When VNiB3 [Cmcm] is calculated with r²SCAN, the per-atom electron population of the occupied V(3d) states is 3.9, the mean energy of the filled vanadium 3d states measured from the Fermi level is -3.25 eV, the per-atom electron population of the occupied Ni(3d) states is 8.7, the mean energy of the filled nickel 3d states measured from the Fermi level is -2.98 eV, the per-atom electron population of the occupied B(2p) states is 2.6 and the mean energy of the filled boron 2p states measured from the Fermi level is -6.04 eV.